Simulation summary

TiAgZn$_2$ (Fm-3m, #225) / PBEsol+SOC / bulk modulus: 123 GPa
RhAlCu$_2$ (Pmm2, #25) / GGA-PBEsol / lowest optical phonon at the zone centre (negative if imaginary): 84.40 cm⁻¹
LuBiC$_3$N$_6$ (R3, #146), under biaxial strain of +2% in the (0001) plane, other dimensions fixed / r²SCAN / calculated smallest direct gap: 3.225 eV
Ta$_5$Hf$_2$ (I4/mmm, #139) / r²SCAN / density: 15.53 g/cm³ / mean distance to the nearest neighbour: 2.876 Å / lattice constant a: 3.338 Å / lattice constant c: 24.22 Å / mean distance from the Hf site to its 8 nearest neighbours: 3.064 Å
Ti3MoNi4 (R-3m) / MACE-MPA-0 (machine-learned potential) / volume: 13.5 Å³/atom
CSe2 (Pa-3), at 3 GPa / DFT-LDA / hole mass (harmonic mean over directions): 0.785 m_e
Sc$_4$AuAg$_2$Al (R-3m, #166), cell parameters taken from Sc$_4$AuAg$_2$In / HSE / calculated band gap: 0.00 eV
C8H10 (P21/c), at 3 GPa / DSH / calculated band gap: 6.41 eV
Sc2MnCuGe4 (Amm2) / DFT-LDA / calculated band gap: 0.00 eV
AlMoIrRh (Pmmm, #47) / PET-OMat-S (machine-learned potential) / volume: 14.7 Å³/atom
ZrPtS$_3$Se (Pm, #6) / rev-vdW-DF2 / volume: 21.2 Å³/atom
L12 MnPt$_3$ (Pm-3m, #221), magnetic configuration: parallel / AM05 / calculated band gap: 0.00 eV
Na$_2$NiO$_3$ (C2/m, #12), cell parameters taken from Na$_2$PdO$_3$ / CAM-B3LYP / calculated smallest direct gap: 5.395 eV
Ti$_2$CoZn (P4/mmm, #123) / RPA@r2SCAN / energy of formation: -0.24 eV/atom
MnRhPdGa (F-43m, #216) / DFT-LDA / net moment: 1.06 μB/atom
MoN (Pnma, #62), -2.4% axial strain along [001] at fixed cross-section / LAK / density of states within about 0.2 eV of the Fermi level: 0.353 states/eV per atom
Fe$_2$PdAl$_2$B$_2$ (Cmmm, #65), -2.4% (001) biaxial strain / r²SCAN / net moment: 0.41 μB/atom
TaRhCoZn (F-43m, #216), +1.2% (110) biaxial strain / GGA-PBEsol / density: 12.40 g/cm³ / mean distance to the nearest neighbour: 2.583 Å / shortest distance from Rh to its first shell of neighbours: 2.592 Å / longest distance from Rh to its first shell of neighbours: 2.626 Å / strain normal to the (110) plane: -1.291 %
NaBa$_3$Ta$_2$O$_9$ (P-3m1, #164) / BEEF-vdW (remark: doubtful: it includes the strain energy of another functional's geometry) / energy of formation: -2.84 eV/atom
Sn$_2$GeC (P-6m2, #187) / MS2 (remark: doubtful: it includes the strain energy of another functional's geometry) / energy of formation: 0.68 eV/atom
ThFe2Si2 (I4/mmm), -1.2% uniaxial strain along [100] / optB86b-vdW / density of states within about 0.2 eV of the Fermi level: 0.628 states/eV per atom
In3GaTeS3 (Pm) / GGA-PBEsol (remark: without LO-TO splitting) / top optical phonon: 323 cm-1
Hf$_2$FeCo (P4/mmm, #123) / MACE-MPA-0 (machine-learned potential) / lowest optical phonon at the zone centre (negative if imaginary): 71.13 cm⁻¹
Ir$_2$HgGa (Fm-3m, #225) / DFT-LDA (remark: doubtful) / density of states within about 0.4 eV of the Fermi level: 0.438 states/eV per atom